r2SCAN+rVV10 gives a surface P atom (bonded to H and 3 In; 0.4 Å below the adsorbate-free surface's top heavy atom) beside the adsorbed product of the step H2S → SH* + H* (H2S dissociates at a bond to H) on clean (110)-oriented InP surface (adsorbate coverage of 0.68 per nm²) (remark: the product may have lower forms) a d_P-H of 1.42 Å, a shortest P-In bond distance of 2.53 Å and a P-In bond length (max) of 2.65 Å.